crystal, system, method, remark, ionization energy [eV]
GaSbS3, atomically thin sheet, DFT (PBEsol), doubtful, 5.3
ordered Sn0.75Ge0.25S2, "atomically thin sheet, +2% uniaxial strain along a shortest lattice vector", hybrid DFT (HSE06), "doubtful: the step to a band edge, which was taken from another method's bands, may not hold here", 7.3
Bi4Te3Se3, sheet, r2SCAN+D3(BJ), -, 5.9
magnesium diiodide, atomically thin sheet, PBE+D3(BJ), -, 6.3
ScGe2SbS5, "atomically thin sheet, -2% uniaxial strain along a shortest lattice vector", hybrid DFT (HSE06), doubtful, 6.8
ordered Sb2S1.5Se1.5, "atomically thin sheet, +1% biaxial strain in its plane", DFT (PBEsol), doubtful, 5.5
BiSbSe3, atomically thin sheet, TPSS, -, 5.7
SbInSe2Te, "atomically thin sheet, +1% biaxial strain in its plane", DFT (PBEsol), doubtful, 5.2
cadmium dibromide, "atomically thin sheet, on the lattice of HgBr2", DFT (r2SCAN), -, 7.6
ordered MoSe1.5S0.5, atomically thin sheet, DFT (PBE), doubtful, 5.6
germanium(II) selenide, atomically thin sheet, DFT (PBEsol), -, 4.3
Cd2PCl, "atomically thin sheet, +1.6% uniaxial strain in its plane, at right angles to a shortest lattice vector", MS2, doubtful, 4.5
BiSbSeTe2, "atomically thin sheet, +3% uniaxial strain along a shortest lattice vector", HSE06@PBE, -, 5.4
Sn2ZnO3, "atomically thin sheet, +4% biaxial strain in its plane", DFT (r2SCAN), doubtful: it relaxed to a cell whose proportions differ from the given one's by over 8%, 5.3
SnSSe, "atomically thin sheet, +2% biaxial strain in its plane", SCAN, doubtful, 6.9
Sb2SeTe2, "sheet, +3.6% biaxial strain in its plane", r2SCAN+D3(BJ), doubtful, 5.3
TiSSe, "atomically thin sheet, on the lattice of SnSSe", HSEsol, doubtful, 6.2
BiSbSe2Te, "atomically thin sheet, +1% biaxial strain in its plane", DFT (PBEsol), -, 5.7
platinum disulphide, "atomically thin sheet, +1% biaxial strain in its plane", DFT (PBE), -, 6.3
zirconium(IV) molybdate, "atomically thin sheet, +1% biaxial strain in its plane", HSE06@PBE, -, 9.9
tungsten(IV) sulfide, "atomically thin sheet, +0.5% biaxial strain in its plane", DFT (PBEsol), -, 5.7
calcium dichloride, atomically thin sheet, DFT (PBE), -, 8.4
stannic selenide, atomically thin sheet, DFT (PBEsol), -, 6.0
molybdenum(IV) selenide, "atomically thin sheet, +2% uniaxial strain in its plane, at right angles to a shortest lattice vector", optB86b-vdW, -, 5.5